Calculated properties

Task: estimate the DD-r²SCANH with spin-orbit coupling result for tetragonal NaMgSb in P4/nmm.
Answer: offset of the lowest direct gap above the band gap computed with DD-r²SCANH 0.14 eV

Task: estimate the DFT-PBEsol result for the (0001) facet of AlB2-type TiB2.
Answer: E_surf 4.54 J/m²

Q: What does DFT-r2SCAN give for trigonal Ba5Nb4O15 in P-3m1?
A: The crystal elongation from the Wulff construction is 1, the flatness of the Wulff construction is 1.29, the average surface energy of the equilibrium crystal shape is 0.858 J/m², the nanoparticle formation energy (size 5 nm) is -3.112 eV per atom and the sphericity Ψ of the equilibrium particle shape is 0.94.

Task: estimate the r²SCAN+U result for the (001) facet of β′-MoO3.
Answer: ΔE_ads(H2O) at a metal/metalloid cation site -0.87 eV, ΔE_ads(CO) at a metal/metalloid cation site -0.34 eV and E_ads(CO) − E_ads(H2O) on a metal or metalloid ion 0.53 eV

Q: What does DFT-r2SCAN give for orthorhombic LaAu in Pnma?
A: The V/N is 27.6 Å³ per atom.

Q: What does r²SCAN+D4 give for Cd5OS4 in I-4?
A: The elastic shear modulus is 16 GPa and the Young's modulus (Y) is 46 GPa.

Task: estimate the DFT-r2SCAN result for monoclinic La2Zr3Ge4 in P21/c.
Answer: density 6.89 g/cm³, energy relative to the most stable decomposition products 3 meV/atom, atomization energy per atom 5.43 eV per atom and DOS at the Fermi level 0.61 per eV per atom

Task: estimate the the study of doping limits (r²SCAN, against HSE06's band edges) result for rhombohedral InAlO3 in R-3.
Answer: n-type pinning energy below the CBM -0.15 eV and p-type Fermi level limit above Ev 1.40 eV